{"compound": "hexagonal MgIr₆Si₄", "space_group": "P6̄m2", "method": "r2SCAN meta-GGA", "net spin moment [μ_B/atom]": 0.0}
{"compound": "Hf3GeO8", "space_group": "I-42m", "method": "r2SCAN, harmonic", "softest optical mode frequency at the Γ point (r2SCAN, negative for an unstable mode) [cm-1]": 89, "r2SCAN frequency of the highest-lying Γ phonon before the LO-TO correction [cm-1]": 772, "lowest r2SCAN vibrational frequency among modes that double the unit cell (negative for an imaginary mode) [cm-1]": 27, "frequency of the leading phonon instability in r²SCAN (negative, 0 if no mode is unstable) [cm-1]": 0, "highest lattice vibrational frequency from the r2SCAN meta-GGA [cm-1]": 805, "mean vibrational frequency from the r²SCAN functional [cm-1]": 387}
{"compound": "tetragonal ZnIn₂SnAs₄(103) surface", "space_group": "I4̄2m", "method": "r2SCAN+rVV10", "E_surf [J/m2]": 0.8}
{"compound": "hexagonal CaNi₆Si₄(101̄1) surface", "space_group": "P6̄m2", "system": "without spin polarization", "method": "r2SCAN meta-GGA", "E_surf [J/m2]": 1.7}
{"compound": "triclinic In₁₇ReSe₂₇", "space_group": "P1", "method": "r2SCAN+rVV10", "heat of formation [eV atom⁻¹]": -0.6}
{"compound": "triclinic BiIn₁₇Mo₃O₃₆", "space_group": "P1", "method": "HSE06 hybrid DFT", "theoretical band-gap energy [eV]": 2.7}
{"compound": "trigonal TlLa₁₂Ag₃Ge₄S₂₈", "space_group": "P3", "method": "r2SCANh", "heat of formation [eV atom⁻¹]": -1.8}
{"compound": "orthorhombic La₃Nb₈O₂₄", "space_group": "Pmm2", "method": "r2SCAN meta-GGA", "mass per unit volume [g/cc]": 5.24, "energy relative to competing phases [meV atom⁻¹]": 12, "cohesive energy [eV atom⁻¹]": 6.90, "total DOS at the Fermi energy [per eV per atom]": 0.09}
{"compound": "tetragonal MnNi₂(116) surface", "space_group": "I4₁/amd", "method": "r2SCAN meta-GGA", "electron work function [eV]": 4.6}
{"compound": "monoclinic Na₂Pb₃S₄", "space_group": "C2/m", "system": "Va_S⁰ center", "method": "HSE06+D3", "ΔM_tot per vacancy [Bohr magnetons]": 0.00}
{"compound": "luzonite Ga₃AlAs₄", "space_group": "P4̄3m", "method": "HSE06 hybrid DFT", "theoretical min. direct gap [eV]": 1.75, "theoretical band-gap energy (incl. SOC) [eV]": 1.63, "measured": "Ga0.75Al0.25As (alloy, F-43m): band gap 1.81 eV (film, 300 K, direct, reflectivity)"}
{"compound": "brannerite-type manganese metavanadate", "space_group": "C2/m", "method": "r2SCAN+U", "bulk modulus B_0 [GPa]": 81}
{"compound": "Mg3Pt", "space_group": "P63/mmc", "system": "neutral Pt vacancy", "method": "r2SCAN meta-GGA", "ΔM_tot per vacancy [Bohr magnetons]": 0.00}
{"compound": "orthorhombic Ag₂CdSiS₄", "space_group": "Pmn2₁", "system": "Znᵢ center", "method": "r2SCAN, against HSE06's band edges", "donor ionisation energy (E_C − E_D) [eV]": 1.16, "trap depth of the deepest defect level, relative to the nearest band edge [eV]": 1.05}
{"compound": "monoclinic Ba₂GeP₂", "space_group": "P2₁/c", "method": "r2SCAN+rVV10", "theoretical band-gap energy [eV]": 0.7}
{"compound": "Cu5SiO4", "space_group": "P21/c", "method": "HSE06 hybrid DFT", "net spin moment [μ_B/atom]": 0.0}
{"compound": "MgBe8Cd7Si16As32", "space_group": "I-4", "method": "r2SCANh", "net spin moment [μ_B/atom]": 0.0}
{"compound": "rhombohedral Y₃BiO₆", "space_group": "R3̄", "method": "HSE06 hybrid DFT", "volume [Å3/atom]": 15}
{"compound": "triclinic MgSi₂B₂O₈", "space_group": "P1̄", "method": "HSE06 hybrid DFT", "theoretical min. direct gap [eV]": 6.69}
{"compound": "rhombohedral Bi₆O₈S(0001) surface", "space_group": "R3̄", "method": "r2SCAN meta-GGA", "E_surf [J/m2]": 0.2}
{"compound": "orthorhombic NaZnGe", "space_group": "Imm2", "method": "r2SCAN meta-GGA", "heat of formation [eV atom⁻¹]": -0.2}
{"compound": "Ga7BN8", "space_group": "Cm", "system": "V on Ga's site", "method": "r2SCAN, against HSE06's band edges", "donor ionisation energy (E_C − E_D) [eV]": 1.42, "trap depth of the deepest defect level, relative to the nearest band edge [eV]": 1.53}
{"compound": "Ga3SiCN3", "space_group": "Pm", "method": "the study of doping limits (r2SCAN+rVV10, against HSE06's band edges)", "n-type Fermi-level limit below E_C [eV]": 0.94, "p-type pinning energy relative to the VBM [eV]": 2.10}
{"compound": "rhombohedral LiTlTi₄(PO₄)₆", "space_group": "R3̄", "method": "HSE06 hybrid DFT", "theoretical band-gap energy [eV]": 3.8}
{"compound": "monoclinic GdB₂O₄(OH)", "space_group": "P2₁", "system": "(101) surface", "method": "r2SCAN meta-GGA", "E_surf [J/m2]": 0.4}
{"compound": "orthorhombic BaRh₂Ge₄S₆", "space_group": "Pbca", "method": "r2SCAN meta-GGA", "mass per unit volume [g/cc]": 5.27, "energy relative to competing phases [meV atom⁻¹]": 13, "cohesive energy [eV atom⁻¹]": 4.43, "measured": "BaRh2Ge4S6 (orthorhombic): density 5.36 g/cm³ (calculated from X-ray cell)"}
{"compound": "orthorhombic niobium triselenide", "space_group": "Cmcm", "method": "rev-vdW-DF2", "mass per unit volume [g/cc]": 6.39, "energy relative to competing phases [meV atom⁻¹]": 51, "total DOS at the Fermi energy [per eV per atom]": 0.42, "measured": "NbSe3 (monoclinic, Pm): density 6.406 g/cm³"}
{"compound": "tetragonal U₂Ru₂Sn(201) surface", "space_group": "P4/mbm", "method": "r2SCAN meta-GGA", "electron work function [eV]": 3.4}
{"compound": "tetragonal Cd₄TeSe₃(102) surface", "space_group": "I4̄2m", "method": "r2SCAN meta-GGA", "remark": "on (102), next to Cd and Se", "kinetic barrier to dissociative adsorption of H₂ gas with the r2SCAN meta-GGA [eV]": 1.332, "energy barrier for H₂ dissociation from the molecularly adsorbed state (r²SCAN) [eV]": 1.38, "r2SCAN TS energy for H₂ dissociation relative to the gas-phase molecule and clean surface [eV]": 1.33, "DFT-r2SCAN energy of side-by-side H₂ dissociation products [eV]": 1.16}
{"compound": "LaCuOSe", "space_group": "P4/nmm", "method": "r2SCAN meta-GGA", "mass per unit volume [g/cc]": 6.81, "energy relative to competing phases [meV atom⁻¹]": -41, "cohesive energy [eV atom⁻¹]": 5.52}
{"compound": "Li2Sn2Se3", "space_group": "C2/m", "system": "(20-1) surface", "method": "r2SCAN+rVV10", "E_surf [J/m2]": 0.3}
{"compound": "cubic Ca₄Ru₆O₁₉", "space_group": "I23", "system": "double counting: following, kelvin: 600", "method": "r2SCAN+DMFT at 600 K", "magnetic-ion contribution to the states at the poorer edge of the DMFT gap (0 if there is no gap or a wide band sets it) [%]": 0.00}